Simulation summary

[r2SCAN] sapphire (Al2O3), Zn_Al-v_Al complex, minimum-energy configuration at every charge state (remark: the spin is unsure; the supercell may bias an open shell's anisotropy; not checked against measurements): slope of the formation energy with tensile biaxial strain in the (001) plane (charge -1, Fermi level at the valence band top) = -263 meV/%, slope of the formation energy with tensile strain under uniaxial stress along [100] (charge -1, Fermi level at the valence band top, minimum over orientations) = -108 meV/%, slope of the formation energy with tensile strain under uniaxial stress along [100] (charge -1, Fermi level at the valence band top, maximum over orientations) = -83 meV/%
[r2SCAN] baddeleyite-type HfO2, F_O-La_Hf complex, minimum-energy configuration at every charge state (remark: the supercell may bias an open shell's anisotropy; not checked against measurements): slope of the formation energy with tensile biaxial strain in the (001) plane (charge +1, Fermi level at the valence band top) = -198 meV/%, slope of the formation energy with tensile strain under uniaxial stress along [100] (charge +1, Fermi level at the valence band top) = -17 meV/%
[r2SCAN] HfZrO4 (space group Pc), C on O's site next to Mg on Hf's site, an ordered alloy, in its lowest form at each charge (remark: the supercell may bias an open shell's anisotropy; not checked against measurements): slope of the formation energy with tensile biaxial strain in the (001) plane (charge -1, Fermi level at the valence band top) = -5 meV/%, slope of the formation energy with tensile strain under uniaxial stress along [100] (charge -1, Fermi level at the valence band top) = 66 meV/%
[DD-r²SCAN] sinoite (Si2N2O), B_Si-O_N complex, minimum-energy configuration at every charge state (remark: the supercell may bias an open shell's anisotropy; not checked against measurements): slope of the formation energy with tensile biaxial strain in the (001) plane (charge +1, Fermi level at the valence band top) = 113 meV/%, slope of the formation energy with tensile strain under uniaxial stress along [100] (charge +1, Fermi level at the valence band top) = 67 meV/%
[HSE06] monoclinic ZrO2 (space group P21/c), Sr on Zr's site next to Ti on Zr's site, in its lowest form at each charge (remark: the pair may not be bound; the supercell may bias an open shell's anisotropy; not checked against measurements): slope of the formation energy with tensile biaxial strain in the (001) plane (charge -3, Fermi level at the valence band top) = -305 meV/%, slope of the formation energy with tensile strain under uniaxial stress along [100] (charge -3, Fermi level at the valence band top) = -180 meV/%
[r2SCAN] zircon-type HfSiO4, B_Si-N_O complex, minimum-energy configuration at every charge state (remark: the supercell may bias an open shell's anisotropy; not checked against measurements): slope of the formation energy with tensile biaxial strain in the (001) plane (charge -1, Fermi level at the valence band top) = 43 meV/%, slope of the formation energy with tensile strain under uniaxial stress along [100] (charge -1, Fermi level at the valence band top, minimum over orientations) = -2 meV/%, slope of the formation energy with tensile strain under uniaxial stress along [100] (charge -1, Fermi level at the valence band top, maximum over orientations) = 43 meV/%
[r2SCAN] bixbyite In2O3 (space group Ia-3), C on O's site next to Sn on In's site, in its lowest form at each charge (remark: the pair may not be bound; the supercell may bias an open shell's anisotropy; not checked against measurements): slope of the formation energy with tensile biaxial strain in the (001) plane (charge +2, Fermi level at the valence band top, minimum over orientations) = -135 meV/%, slope of the formation energy with tensile biaxial strain in the (001) plane (charge +2, Fermi level at the valence band top, maximum over orientations) = 54 meV/%, slope of the formation energy with tensile strain under uniaxial stress along [110] (charge +2, Fermi level at the valence band top, minimum over orientations) = -91 meV/%, slope of the formation energy with tensile strain under uniaxial stress along [110] (charge +2, Fermi level at the valence band top, maximum over orientations) = 68 meV/%
[HSE06] cubic Y2O3 (space group Ia-3), Ti on Y's site, in its lowest form at each charge (remark: the supercell may bias an open shell's anisotropy; not checked against measurements): slope of the formation energy with tensile biaxial strain in the (001) plane (charge -1, Fermi level at the valence band top) = 31 meV/%, slope of the formation energy with tensile strain under uniaxial stress along [110] (charge -1, Fermi level at the valence band top, minimum over orientations) = 6 meV/%, slope of the formation energy with tensile strain under uniaxial stress along [110] (charge -1, Fermi level at the valence band top, maximum over orientations) = 19 meV/%
[DD-r²SCAN] rutile GeO2, Au_Ge, minimum-energy configuration at every charge state (remark: the supercell may bias an open shell's anisotropy; not checked against measurements): slope of the formation energy with tensile biaxial strain in the (001) plane (charge -1, Fermi level at the valence band top) = -207 meV/%, slope of the formation energy with tensile strain under uniaxial stress along [100] (charge -1, Fermi level at the valence band top) = -54 meV/%
[DD-r²SCAN] beta-Si3N4 (space group P63/m), B_Si-Ge_Si complex, minimum-energy configuration at every charge state (remark: the supercell may bias an open shell's anisotropy; not checked against measurements): slope of the formation energy with tensile biaxial strain in the (001) plane (charge 0) = 6 meV/%, slope of the formation energy with tensile strain under uniaxial stress along [100] (charge 0, minimum over orientations) = -11 meV/%, slope of the formation energy with tensile strain under uniaxial stress along [100] (charge 0, maximum over orientations) = 12 meV/%
[r2SCAN] cuprite (Cu2O), Na_Cu-H_i complex, minimum-energy configuration at every charge state (remark: the supercell may bias an open shell's anisotropy; not checked against measurements): slope of the formation energy with tensile biaxial strain in the (001) plane (charge 0, minimum over orientations) = -32 meV/%, slope of the formation energy with tensile biaxial strain in the (001) plane (charge 0, maximum over orientations) = 9 meV/%, slope of the formation energy with tensile strain under uniaxial stress along [110] (charge 0, minimum over orientations) = -14 meV/%, slope of the formation energy with tensile strain under uniaxial stress along [110] (charge 0, maximum over orientations) = 16 meV/%
[DD-r²SCAN] hexagonal La2O3 (space group P-3m1), Hf_La-Sr_La complex, minimum-energy configuration at every charge state (remark: the supercell may bias an open shell's anisotropy; unreliable, as a carrier is only weakly bound; not checked against measurements): slope of the formation energy with tensile biaxial strain in the (001) plane (charge -1, Fermi level at the valence band top) = 71 meV/%, slope of the formation energy with tensile strain under uniaxial stress along [100] (charge -1, Fermi level at the valence band top, minimum over orientations) = 10 meV/%, slope of the formation energy with tensile strain under uniaxial stress along [100] (charge -1, Fermi level at the valence band top, maximum over orientations) = 17 meV/%
[HSE06] beta-Ga2O3, C_O-Fe_Ga complex, minimum-energy configuration at every charge state (remark: the supercell may bias an open shell's anisotropy; not checked against measurements): slope of the formation energy with tensile biaxial strain in the (001) plane (charge -1, Fermi level at the valence band top) = -169 meV/%, slope of the formation energy with tensile strain under uniaxial stress along [100] (charge -1, Fermi level at the valence band top) = -42 meV/%
[HSE06] zircon (ZrSiO4), F_O-Y_Zr complex, minimum-energy configuration at every charge state (remark: the supercell may bias an open shell's anisotropy; not checked against measurements): slope of the formation energy with tensile biaxial strain in the (001) plane (charge +1, Fermi level at the valence band top) = -148 meV/%, slope of the formation energy with tensile strain under uniaxial stress along [100] (charge +1, Fermi level at the valence band top, minimum over orientations) = -93 meV/%, slope of the formation energy with tensile strain under uniaxial stress along [100] (charge +1, Fermi level at the valence band top, maximum over orientations) = -49 meV/%
[DD-r²SCAN] rhombohedral LaAlO3, Zn_Al, minimum-energy configuration at every charge state (remark: rough, as the host's stress is far from linear; the supercell may bias an open shell's anisotropy; not checked against measurements): slope of the formation energy with tensile biaxial strain in the (001) plane (charge 0) = -231 meV/%, slope of the formation energy with tensile strain under uniaxial stress along [100] (charge 0, minimum over orientations) = -69 meV/%, slope of the formation energy with tensile strain under uniaxial stress along [100] (charge 0, maximum over orientations) = -27 meV/%
[HSE06] quartz (SiO2) (space group P3221), Ga_Si-K_i complex, minimum-energy configuration at every charge state (remark: the supercell may bias an open shell's anisotropy; depends on the cell's size; not checked against measurements): slope of the formation energy with tensile biaxial strain in the (001) plane (charge +1, Fermi level at the valence band top) = -179 meV/%, slope of the formation energy with tensile strain under uniaxial stress along [100] (charge +1, Fermi level at the valence band top, minimum over orientations) = -118 meV/%, slope of the formation energy with tensile strain under uniaxial stress along [100] (charge +1, Fermi level at the valence band top, maximum over orientations) = -32 meV/%
[HSEsol] rutile SnO2 (space group P42/mnm), Al on Sn's site next to Ta on Sn's site, in its lowest form at each charge (remark: the supercell may bias an open shell's anisotropy; not checked against measurements): slope of the formation energy with tensile biaxial strain in the (001) plane (charge +1, Fermi level at the valence band top) = 95 meV/%, slope of the formation energy with tensile strain under uniaxial stress along [100] (charge +1, Fermi level at the valence band top) = 19 meV/%
[r2SCAN] cubic MgO (space group Fm-3m), Li_Mg-N_O complex, minimum-energy configuration at every charge state (remark: the supercell may bias an open shell's anisotropy; not checked against measurements): slope of the formation energy with tensile biaxial strain in the (001) plane (charge 0, minimum over orientations) = -44 meV/%, slope of the formation energy with tensile biaxial strain in the (001) plane (charge 0, maximum over orientations) = -29 meV/%, slope of the formation energy with tensile strain under uniaxial stress along [110] (charge 0, minimum over orientations) = -56 meV/%, slope of the formation energy with tensile strain under uniaxial stress along [110] (charge 0, maximum over orientations) = 14 meV/%
[DD-r²SCAN] cubic Sc2O3 (space group Ia-3), Al_Sc-F_O complex, minimum-energy configuration at every charge state (remark: the supercell may bias an open shell's anisotropy; not checked against measurements): slope of the formation energy with tensile biaxial strain in the (001) plane (charge 0, minimum over orientations) = 66 meV/%, slope of the formation energy with tensile biaxial strain in the (001) plane (charge 0, maximum over orientations) = 84 meV/%, slope of the formation energy with tensile strain under uniaxial stress along [110] (charge 0, minimum over orientations) = 13 meV/%, slope of the formation energy with tensile strain under uniaxial stress along [110] (charge 0, maximum over orientations) = 52 meV/%
[r2SCAN] rock-salt ZrN (space group Fm-3m), Ta on Zr's site (remark: not checked against measurements): slope of the formation energy with tensile biaxial strain in the (001) plane = 87 meV/%, slope of the formation energy with tensile strain under uniaxial stress along [100] = 36 meV/%